First-principles data

According to AM05, rock-salt GeSe (Fm-3m) (+3% biaxial strain in the (001) plane) has a strain energy of 20.24 meV atom⁻¹ and an average in-plane stress (tensile positive) of 4.659 GPa.

At the MACE-MPA-0 (machine-learned potential) level, In₂Sc₂YN₅ (Immm, #71) (ε_biax = -2% in the (100) plane) shows a strain energy of 11.10 meV atom⁻¹ and an average in-plane stress (tensile positive) of -6.958 GPa.

At the PET-OMAD-S (machine-learned potential) level, MoW₂ZrN₄ (P2/m, #10) (ε_biax = -3% in the (001) plane) shows a strain energy of 37.97 meV atom⁻¹ and an average in-plane stress (tensile positive) of -20.99 GPa.

At the PET-OMAD-S (machine-learned potential) level, B₅N₂P₃ (Imm2, #44) ((010) plane strained biaxially by +3%, remaining dimensions unchanged) shows a strain energy of 26.84 meV atom⁻¹ and an average in-plane stress (tensile positive) of 14.64 GPa.

According to GGA-PBE, Al₃InN₄ (P3m1, #156) (ε_biax = -0.5% in the (0001) plane) has a strain energy of 0.669 meV atom⁻¹ and an average in-plane stress (tensile positive) of -1.808 GPa.

According to rigid-ion Morse (force field), Ba3Ti2SnO9 (Cmmm) (+1.5% biaxial strain in the (010) plane) has a strain energy of 5.987 meV atom⁻¹ and an average in-plane stress (tensile positive) of 4.727 GPa.

At the MACE-MPA-0 (machine-learned potential) level, SnSiO4 (P21) (+5.4% shear strain between [100] and [010]) shows a strain energy of 2.963 meV atom⁻¹ and a shearing stress of 1.114 GPa.

According to SevenNet-0 (machine-learned potential), Sn₂Fe (Fmmm, #69) (uniaxially strained by -1% along [001]) has a strain energy of 0.471 meV atom⁻¹ and a uniaxial stress (+ tensile, − compressive) of -0.776 GPa.

At the PET-MAD-S 1.6+D3(BJ) (machine-learned potential) level, PbHfBa₂O₆ (P4/mmm, #123) (ε_biax = +1% in the (001) plane) shows a strain energy of 2.974 meV atom⁻¹ and an average in-plane stress (tensile positive) of 3.086 GPa.

At the SevenNet-l3i5 (machine-learned potential) level, Co₄NaKSe₄ (C2/m, #12) ((001) plane strained biaxially by +1.5%, remaining dimensions unchanged) shows a strain energy of 2.441 meV atom⁻¹ and an average in-plane stress (tensile positive) of 1.307 GPa.

At the GGA-PBE level, Al₂PAs (P3m1, #156) (ε_biax = +2% in the (0001) plane) shows a strain energy of 8.941 meV atom⁻¹ and an average in-plane stress (tensile positive) of 3.178 GPa.

At the r²SCAN level, Al2AsSb (R3m) (-0.8% biaxial strain in the (0001) plane) (remark: doubtful: it includes the strain energy of another functional's geometry) shows a strain energy of -1.765 meV atom⁻¹.

According to GGA-PBEsol, Cd4S2SeTe (P3m1) (+3.6% shear strain between [0001] and [1-100]) has a strain energy of 1.359 meV atom⁻¹ and a shearing stress of 0.432 GPa.

According to MACE-MPA-0 (machine-learned potential), Ni₃Fe₃Se₈ (C2/m, #12) (ε_biax = -4.5% in the (001) plane) has a strain energy of 27.83 meV atom⁻¹ and an average in-plane stress (tensile positive) of -6.481 GPa.

According to PBE+D3(BJ), Bi₄S₃Te₃ (R3m, #160) ((001) plane strained biaxially by +4.5%, remaining dimensions unchanged) has a strain energy of 36.25 meV atom⁻¹ and an average in-plane stress (tensile positive) of 4.009 GPa.

At the PBE+D4 level, MgZnSi2N4 (Pc) (+1.8% shear strain between [010] and [001]) (remark: doubtful: it includes the strain energy of another functional's geometry) shows a strain energy of 1.117 meV atom⁻¹.